DFT results

DFT (r2SCAN) gives an O atom (bonded to 1 In and 2 Ga; to 1 In, 2 Ga and 1 Zn without the defect; 3.97 Å from the defect) at interstitial H (charge -1; as H on metal; nearest metals Zn at 1.6 Å, Ga at 1.8 Å, Ga at 2.4 Å, Ga at 2.8 Å and Ga at 2.9 Å) in amorphous In-Ga-Zn oxide (In:Ga:Zn = 1:4:1) (remark: not checked against measurements; a learned potential made the glass; usually not the lowest form at this charge; includes a lasting rearrangement of the glass; without the cell's charged background, about 0.2 eV higher per unit of positive charge; with the core hole its sign may differ) an O 1s binding energy shift without final-state effects, relative to the O average in the defect-free film of 0.44 eV and an O 1s binding energy shift in the initial-state approximation, relative to the same atom without the defect of -0.58 eV.
rev-vdW-DF2//r2SCAN+rVV10 gives the reaction N2H4(g) + C2H5* → N2H3* + C2H6(g) (exchange with a surface group; the molecule's H atom bonds to the surface group's C atom, and the rest of the molecule stays on the surface) at a surface Al atom on otherwise H-covered AlN(0001) (H on three top atoms in four, a neighbouring Al bears H, 1.00 nm² cell) (remark: not checked against measurements; the surface rearranged as it relaxed) a reactant adsorption energy (negative if bound) of -2.38 eV, a final-state energy with the by-product desorbed, referenced to the isolated reactants of -2.38 eV, an E(adsorbed products before desorption) − E(separated reactants) of -2.95 eV and an energy cost of releasing the product molecule from the surface into the gas phase of 0.57 eV.
r2SCAN with semicore states predicts that an O atom (bonded to 3 Ga at 1.84 to 1.99 Å) (the lower in coupling of 2 such) in Ga₂O₃ in the amorphous phase (defect-free, quenched sample 8) (remark: such values missed their lab check; a learned potential made the glass) has a ¹⁷O C_Q of 5.00 MHz.
LAK gives H on O's site in a stack of amorphous HfO2 and amorphous SiO2 between TiN(001) electrodes with 1.7 more O per nm² (10.9 Å from the electrode's outer plane at interface 1 (with the amorphous HfO2) and 1.3 Å from the boundary between the oxides, in the amorphous HfO2, at a site bonded to 3 Hf, 8.6×10¹³ per cm²) (remark: one site in one model; another charge is nearly as low; unstable Bader basins) a Bader charge transfer from defect to electrode, in electrons gained by the electrode of -0.42 and a charge state of the H atom by Bader charge partitioning of -0.57 e.
DFT (PBEsol) gives polar orthorhombic (Pca21) HfO2 with Al on 12.5% of the cation sites and compensating vacancies on 3.12% of the O sites ((111) film at -2% biaxial strain, one quasi-random Hf28Al4O62 cell, uniform polarization reversal through the tetragonal structure) (remark: the same calculation in r2SCAN+rVV10 missed its lab check; a more distorted form of the stress-free polar phase is lower; the tetragonal structure is distorted; real films switch at far lower fields) a forward intrinsic coercive field (maximum-slope estimate from the switching path) of 11.4 MV/cm and an intrinsic coercive field from the maximum slope of the switching path, backward of 21.5 MV/cm.
hybrid DFT (HSE06) gives the B_Ga-Mn_Ga associate in GaN (charge +1, spin 3/2, about C1 symmetry, nucleus: Ga with 4 N at 1.93 to 2.01 Å, 3.17 Å from the atom with the most spin) (remark: the isotropic part lacks core polarization) a Fermi contact term for ⁶⁹Ga of 19.9 MHz and a ⁶⁹Ga anisotropic hyperfine parameter b (A∥ = a + 2b) of 1.09 MHz.
r2SCAN+rVV10 predicts that (Zn, Ge) co-doped layered hexagonal AlN with 12.5% Zn and 12.5% Ge on the cation sites, layers held flat (stress-free, one quasi-random Al36Zn6Ge6N48 cell) has an effective number of nearest neighbors of Al of 4.4, a mean bond distance of Al to its bonded neighbours of 1.939 angstrom, an effective number of nearest neighbors of Ge of 4.4, a mean bond distance of Ge to its bonded neighbours of 1.920 angstrom, an effective number of nearest neighbors of Zn of 4.5 and a mean bond distance of Zn to its bonded neighbours of 2.058 angstrom.
rev-vdW-DF2//r2SCAN+rVV10 gives the etch step HF(g) → F (on 1 In) + H (on 1 P) (HF splitting its H-F bond, starting over In and P) on pristine InP(110) (1.47 nm² cell) (remark: not checked against measurements) an intrinsic activation barrier (referenced to the adsorbed reactants) of 0.21 eV, a ΔETS vs. isolated reactants of -0.37 eV and an activation energy of the reverse reaction of 0.30 eV.
r2SCAN ΔSCF on r2SCAN+rVV10 geometries predicts that an N atom (in C8H24N4Ta; bonded to 2 C and Ta, and to Mo of the surface; one of 3 alike) of the adsorbed product of the step Ta(NMe2)5 → Ta(NMe2)4* + NMe2* on clean Mo(110) (coverage 0.89 per nm²) (remark: not checked against measurements; the product may have lower forms) has a core-level N 1s binding-energy shift (relative to N bonded to 2 C and Ta in gaseous Ta(NMe2)5, a mean over 5 such atoms, after adding the adsorbate-free surface's work function) of 0.94 eV, an initial-state part of the N 1s shift (relative to N bonded to 2 C and Ta in gaseous Ta(NMe2)5, a mean over 5 such atoms, after adding the adsorbate-free surface's work function) of 2.98 eV and a final-state (screening) part of the N 1s shift (relative to N bonded to 2 C and Ta in gaseous Ta(NMe2)5, a mean over 5 such atoms, after adding the adsorbate-free surface's work function) of -2.04 eV.
DFT (r2SCAN) predicts that ZrO₂, tetragonal, S.G. P42/nmc, cation sites 6.25% Sc and 3.12% W (stress-free, one quasi-random Zr29Sc2WO64 cell) (remark: the same calculation in r2SCAN+rVV10 missed its lab check) has an energy above the polar orthorhombic phase (Pca2_1) of 24.6 meV per formula unit.
hybrid DFT (HSE06) predicts that the Al_Si-N_C associate in 3C-CSi (in its lowest form at each charge) (remark: not checked against measurements) has a ΔE^f (q = 0, hydrostatic, ΔV/V0 = -1.5%) of 11 meV, a ΔE^f (q = 0, hydrostatic, ΔV/V0 = +1.5%) of -11 meV, a change in defect formation energy at -2% biaxial strain in the (001) plane, most favorable orientation, charge state 0 of 7 meV, a change in defect formation energy at +2% biaxial strain in the (001) plane, most favorable orientation, charge state 0 of -31 meV, a ΔE_form (-1% strain, uniaxial stress ∥ [110], q = 0, most stable orientation) of 2 meV and a ΔE_form (+1% strain, uniaxial stress ∥ [110], q = 0, most stable orientation) of -8 meV.
rev-vdW-DF2 gives Ti(N(CH3)2)2Cl2 adsorbed on Al-terminated Al3Ti(110) precovered with 17.1 H per nm² (1.4 nm² cell) (remark: the layer rearranges into a higher form than its reference, and a lower one may exist; the search may have missed a lower arrangement of the layer) a net charge of the adsorbed species by Bader analysis of -0.82 e, a ΔWF on adsorption of -0.47 eV and a highest unscaled harmonic adsorbate frequency ω_max of 3032 cm^-1.
hybrid DFT (HSE06) gives the La_Zr-Sc_Zr associate in monoclinic O₂Zr (charge -1, spin 1/2, about C1 symmetry, nucleus: O with 3 Zr at 2.05 to 2.15 Å, 4.91 Å from the atom with the most spin) (remark: this charge is never the stable one) a ¹⁷O A-tensor eigenvalue of smallest magnitude of -0.18 MHz, a ¹⁷O principal hyperfine coupling constant (middle by magnitude) of -0.29 MHz, a principal component of A(¹⁷O) with the largest absolute value of -8.31 MHz and a core-polarisation term of the isotropic ¹⁷O HFCC of 2.11 MHz.
r2SCAN ΔSCF on r2SCAN+rVV10 geometries gives a Cl atom (bonded to N of the surface) of reacted ClF3 (split into Cl (on N) and 3 × F (on Si)) on bare β-Si3N4(0001) (coverage 0.67 per nm²) (remark: not checked against measurements; the surface is metastable, as it has a lower form; other products may be lower) an initial-state contribution to the chlorine 2p3/2 chemical shift from chlorine with 3 bonded fluorine neighbours in ClF₃ vapour of -3.93 eV.
HSE06 on r2SCAN geometries predicts that an O atom (bonded to 4 In; 2.56 Å from the defect) at an O vacancy holding one H (charge +1; as H on metal; the missing O was bonded to 4 In; nearest metals In at 2.2 Å, In at 2.2 Å, In at 2.5 Å, In at 2.6 Å and Ga at 3.6 Å) in amorphous In-Ga oxide (In:Ga = 2:1) (remark: such values missed their lab check; a learned potential made the glass) has a ¹⁷O C_Q of 3.83 MHz.
harmonic transition-state theory on RPBE//rev-vdW-DF2 predicts that the reaction Ni(tmeda)(C2H5)Cl* → Ni(tmeda)(C2H4)Cl* + H* on Al-terminated NiAl(100) (tmeda: tetramethylethylenediamine) (remark: a bond is so stretched that an adsorbate may be little more than its pieces; a pose with a barely broken bond is lower; the path may rise further; only an estimate, as no saddle converged) has a lg(k_fwd/s⁻¹) at 200 °C of 13.0, a lg(k_fwd/s⁻¹) at 300 °C of 13.1 and a lg(k_fwd/s⁻¹) at 400 °C of 13.1.